Task: estimate the PET-OMat-S (machine-learned potential) result for Zr2Ti3RuN6 (C2/m).
Answer: bulk modulus B0 246 GPa

Q: What does rVV10 give for Hf2TaSe6 (R-3)?
A: The bulk modulus B0 is 39 GPa.

Task: estimate the DFT (PBEsol) result for Cs2PdAuO4 (Amm2).
Answer: bulk modulus B0 29 GPa

Task: estimate the PET-MAD-S 1.6 (machine-learned potential) result for Zr2GaC (R-3m).
Answer: bulk modulus B0 127 GPa